Task: estimate the HSE06 result for the neutral O vacancy in trigonal ScCrTeO<sub>6</sub> in P-31c, No. 163.
Answer: change of the net moment by a vacancy 0.00 μB

Task: estimate the r²SCAN+rVV10 result for the neutral Se vacancy in monoclinic Cd<sub>4</sub>SiSe<sub>6</sub> in Cc, No. 9.
Answer: change of the net moment by a vacancy 0.00 μB